Calculated properties

crystal, method, shortest Ti–N bond length between adsorbate and surface [Å], shortest bond between an Ti atom of the adsorbate and an Ti atom of the surface [Å], shortest Br–Ti bond length between adsorbate and surface [Å], d_Ti–Br of the adsorbed species [Å], d_Ti–N of the adsorbed species [Å], d_N–H of the adsorbed species [Å]
Ti(NH3)Br* on N/Ti-terminated TiN(100), rev-vdW-DF2, 1.90, 2.74, 2.86, 2.48, 2.22, 1.03